Task: estimate the r²SCAN+rVV10 result for trigonal TaV₂Se₄S₂ in No. 156.
Answer: avg. Bader charge (Ta) 1.86 e, avg. Bader charge (V) 1.36 e, avg. Bader charge (Se) -0.67 e and avg. Bader charge (S) -0.94 e

Task: estimate the r²SCAN+U result for trigonal NiMnAsO₆ in No. 163.
Answer: DOS at the Fermi level 0.38 per eV per atom

Task: estimate the r2SCAN result for Ca3Ru4Si4 in I-43m.
Answer: unscreened Drude plasma frequency ħω_p 1.80 eV, lowest bulk plasmon energy 16.99 eV, −ε1/ε2 at 633 nm 0.24, solar absorptance at zero transmittance 46 %, fraction of daylight transmitted by a 10-nm-thick film 40 % and absorptive part ε2 of the interband dielectric function averaged from 800 to 2500 nm 40

Q: What does r²SCAN+rVV10 give for RbBaAlTe3 in Cmcm?
A: The Ba quadrupolar coupling constant CQ (absolute value) is 35.8 MHz, the highest pure quadrupole resonance frequency of barium is 20.5 MHz, the electric field gradient Vzz at Al is -2.92 ×10²¹ V/m², the quadrupole asymmetry parameter for aluminum is 0.37, the Al quadrupolar coupling constant CQ (absolute value) is 10.4 MHz and the highest pure quadrupole resonance frequency of aluminum is 3.03 MHz.

Q: What does r2SCAN give for orthorhombic K₃LiAs₂O₇ in No. 20?
A: The conduction-band density-of-states effective mass is 0.54 m_e, the conduction-band effective DOS at 300 K is 1e+19 per cm³, the ΔE to next CB is 0.61 eV, the hole effective mass is 20 m_e, the mh* (DOS) is 16 m_e and the valence-band effective DOS at 300 K is 1.6e+21 per cm³.

Q: What does r2SCAN give for rhombohedral BaB₂TeO₆ in No. 148?
A: The O quadrupolar coupling constant CQ (absolute value) is 4.52 MHz and the highest pure quadrupole resonance frequency of oxygen is 1.20 MHz.

Task: estimate the r2SCAN result for tetragonal Ru₂RhPt in No. 99.
Answer: mean atomic volume 14.0 Å3/atom

Task: estimate the r²SCAN+rVV10 result for Zr2BCl2 in R-3m.
Answer: avg. Bader charge (Zr) 1.80 e, avg. Bader charge (B) -2.14 e and avg. Bader charge (Cl) -0.73 e